When an O atom (bonded to 2 In and 1 Zn; 3.02 Å from the defect) at an O vacancy holding one H (charge -1; as H on metal; the missing O was bonded to 2 In and 1 Zn; nearest metals Ga at 1.1 Å, Zn at 1.8 Å, Zn at 2.0 Å, In at 3.3 Å and Zn at 3.4 Å) in amorphous In-Ga-Zn oxide (In:Ga:Zn = 3:1:1) is calculated with DFT (r2SCAN) (remark: not checked against measurements; a learned potential made the glass; it may ionize in a larger cell; metals trap two of the electrons, and in HSE06 such forms are almost never as stable as charge +1; without the cell's charged background, about 0.2 eV higher per unit of positive charge; with the core hole its sign may differ), the O 1s binding energy shift in the initial-state approximation, relative to the O mean in the pristine film is -0.61 eV and the ΔE$_{B}$(O 1s, initial state) with respect to the same site in the defect-free cell is -0.07 eV.
We ran DFT (r2SCAN) on an O atom (bonded to 1 In and 3 Zn; 3.16 Å from the defect) at interstitial H (charge -1; as H on metal; nearest metals Zn at 1.6 Å, In at 2.0 Å, Zn at 3.0 Å, Ga at 3.1 Å and Zn at 3.2 Å) in amorphous multicomponent oxide with In, Ga and Zn cations in a mole ratio of 5:1:6 (remark: not checked against measurements; a learned potential made the glass; usually not the lowest form at this charge; without the cell's charged background, about 0.2 eV higher per unit of positive charge; with the core hole its sign may differ) and found that its O 1s binding energy shift in the initial-state approximation, relative to the O mean in the pristine film is -0.09 eV and its ΔE$_{B}$(O 1s, initial state) with respect to the same site in the defect-free cell is -0.06 eV.